Simulation summary

| crystal | system | method | remark | result |
|---|---|---|---|---|
| bare W(110) | surface W atom (bonded to 10 W, and to 2 C and Ru of the adsorbate; level with the adsorbate-free surface's top heavy atom) beside the adsorbed product of the step Ru(dmbd)(CO)3 → Ru(dmbd)(CO)2* + CO* (dmbd = 2,3-dimethylbutadiene), coverage 0.88 per nm² | r2SCAN ΔSCF on r2SCAN+rVV10 geometries | its lab check passed, but had no case like this; the product may have lower forms | core-level W 4f7/2 binding energy (from the Fermi level, calibrated to one measured line) 31.22 eV; core-level W 4f7/2 binding-energy shift (relative to the substrate's own line) -0.17 eV; initial-state part of the W 4f7/2 shift (relative to the substrate's own line) -0.13 eV; final-state (screening) part of the W 4f7/2 shift (relative to the substrate's own line) -0.04 eV |
| bare Cu(100) surface | W atom (in Cl4W; bonded to 4 Cl, and to 3 Cu of the surface) of the adsorbed product of the step WCl5 → WCl4* + Cl*, coverage 0.99 per nm² | RPBE ΔSCF on r2SCAN+rVV10 geometries | its lab check passed, but had no case like this; may be in another magnetic state; its calibration, in a metal, may not carry over; the product may have lower forms; less sure for a transition metal in a compound | core-level W 4f7/2 binding energy (from the Fermi level, calibrated to one measured line) 31.56 eV |